First-principles data

1. C14H13CoNO7 (P-1): r2SCAN+rVV10 magnitude of e²qQ/h at the Co site 109 MHz, highest ν_NQR(Co) 22.0 MHz
2. hexagonal CuVS₂ (P6₃/mmc): r2SCAN magnitude of e²qQ/h at the V site 4.70 MHz, highest ν_NQR(V) 0.945 MHz, V_zz(S) 1.84 ×10²¹ V/m², η_Q(S) 0.32, magnitude of e²qQ/h at the S site 3.08 MHz, highest ν_NQR(S) 1.57 MHz
3. triclinic C₇H₉NO₆S (P1̄): r2SCAN+rVV10 magnitude of e²qQ/h at the S site 8.03 MHz, highest ν_NQR(S) 4.09 MHz
4. Sr2ZnRhO6 (I4/m): r2SCAN magnitude of e²qQ/h at the Zn site 4.06 MHz, highest ν_NQR(Zn) 1.22 MHz, V_zz(Rh) 1.49 ×10²¹ V/m², η_Q(Rh) 0.00
5. tetragonal LaNiGeSi₂ (I4mm): r2SCAN magnitude of e²qQ/h at the Ni site 2.37 MHz, highest ν_NQR(Ni) 1.19 MHz, V_zz(Ge) -2.47 ×10²¹ V/m², η_Q(Ge) 0.00, magnitude of e²qQ/h at the Ge site 11.7 MHz, highest ν_NQR(Ge) 1.95 MHz
6. Mg(AsF6)2 (P-1): r2SCAN+rVV10 magnitude of e²qQ/h at the As site 26.8 MHz, highest ν_NQR(As) 13.5 MHz
7. monoclinic La₄Sb₂N₂S (C2/m): r2SCAN+rVV10 magnitude of e²qQ/h at the N site 0.629 MHz, highest ν_NQR(N) 0.602 MHz, V_zz(S) -0.99 ×10²¹ V/m², η_Q(S) 0.52, magnitude of e²qQ/h at the S site 1.66 MHz, highest ν_NQR(S) 0.868 MHz
8. SrNiIn5 (P4/mmm): r2SCAN magnitude of e²qQ/h at the Ni site 4.16 MHz, highest ν_NQR(Ni) 2.08 MHz
9. triclinic ScHf₂Zr₈ (P1̄): r2SCAN magnitude of e²qQ/h at the Hf site 684 MHz, highest ν_NQR(Hf) 143 MHz
10. CeCuInS3 (Cmcm): r2SCAN magnitude of e²qQ/h at the In site 33.8 MHz, highest ν_NQR(In) 5.63 MHz
11. monoclinic Rb₂Li₂HfS₄ (C2/m): r2SCAN magnitude of e²qQ/h at the Li site 0.045 MHz, highest ν_NQR(Li) 0.023 MHz, V_zz(Hf) -13.1 ×10²¹ V/m², η_Q(Hf) 0.62, magnitude of e²qQ/h at the Hf site 1067 MHz, highest ν_NQR(Hf) 219 MHz
12. K3Mg2MnF9 (P-3m1): r2SCAN+U magnitude of e²qQ/h at the Mn site 3.28 MHz, highest ν_NQR(Mn) 0.985 MHz
13. MgZrCo (Cmcm): r2SCAN magnitude of e²qQ/h at the Zr site 16.0 MHz, highest ν_NQR(Zr) 4.69 MHz, V_zz(Co) 5.80 ×10²¹ V/m², η_Q(Co) 0.35, magnitude of e²qQ/h at the Co site 58.9 MHz, highest ν_NQR(Co) 12.5 MHz
14. melilite-type Sm₂Be₂GeO₇: r2SCAN magnitude of e²qQ/h at the Ge site 3.95 MHz, highest ν_NQR(Ge) 0.658 MHz
15. tetragonal WFeAl (I4mm): r2SCAN magnitude of e²qQ/h at the Al site 2.63 MHz, highest ν_NQR(Al) 0.788 MHz
16. orthorhombic ZrTa₂Mo (Immm): r2SCAN magnitude of e²qQ/h at the Ta site 407 MHz, highest ν_NQR(Ta) 84.6 MHz, V_zz(Mo) 5.07 ×10²¹ V/m², η_Q(Mo) 0.88, magnitude of e²qQ/h at the Mo site 2.70 MHz, highest ν_NQR(Mo) 0.727 MHz
17. NaLi3FeH6 (R-3m): r2SCAN magnitude of e²qQ/h at the H site 0.052 MHz, highest ν_NQR(H) 0.043 MHz
18. tetragonal K₂PdH₄ (I4/mmm): r2SCAN magnitude of e²qQ/h at the H site 0.067 MHz, highest ν_NQR(H) 0.051 MHz
19. orthorhombic Ni₂PdSi (Cmcm): r2SCAN magnitude of e²qQ/h at the Pd site 40.2 MHz, highest ν_NQR(Pd) 12.0 MHz, V_zz(Si) 1.20 ×10²¹ V/m², η_Q(Si) 0.07
20. monoclinic LaGa₂Br₅ (C2/c): r2SCAN+rVV10 magnitude of e²qQ/h at the Ga site 8.22 MHz, highest ν_NQR(Ga) 4.26 MHz
21. tetragonal BaZnAl₃ (I4mm): r2SCAN magnitude of e²qQ/h at the Zn site 3.01 MHz, highest ν_NQR(Zn) 0.902 MHz
22. Cu2MgO4 (I41/a): r2SCAN magnitude of e²qQ/h at the Mg site 4.15 MHz, highest ν_NQR(Mg) 1.25 MHz, V_zz(O) -11.8 ×10²¹ V/m², η_Q(O) 0.60, magnitude of e²qQ/h at the O site 7.31 MHz, highest ν_NQR(O) 2.07 MHz
23. Ca2FeRuB2 (P-4m2): r2SCAN+rVV10 magnitude of e²qQ/h at the B site 1.15 MHz, highest ν_NQR(B) 0.582 MHz
24. Sr2Au2Al (Fdd2): r2SCAN magnitude of e²qQ/h at the Al site 5.12 MHz, highest ν_NQR(Al) 1.36 MHz